First-principles data

Calculations on intermetallic RhCoNiAl₃ (P4mm) with BEEF-vdW yield a total magnetic moment per atom of 0.09 μB/atom.
Calculations on intermetallic Ca₅LaAg₄Ga₂ (Cmmm) (two solute atoms near each other) with SevenNet-l3i5 (machine-learned potential) yield an energy of the pair relative to the two isolated defects of 0.024 eV.
Calculations on a (001)-oriented intermetallic Zn₃In surface (Cmcm) (t_film = 8.4 Å) with v2-sregTM yield a calculated E_g of 0.00 eV.
Calculations on the neutral Co vacancy in cobalt palladium arsenide (CoPd₅As) (P4/mmm) (28-atom cell, chemical potentials of the pure elements) with r2SCAN+rVV10 (remark: doubtful: it includes the strain energy of another functional's geometry) yield an E_form of 1.50 eV.